Simulation summary

Q: What does HSEsol give for the (010) surface of AlCa₂GeAs [P2₁/m, No. 11] (16.9-Å-thick slab)?
A: The calculated band gap is 1.00 eV.

Q: What does r²SCAN+SOC give for MgTiIrPt [I-4m2]?
A: The calculated band gap is 0.00 eV.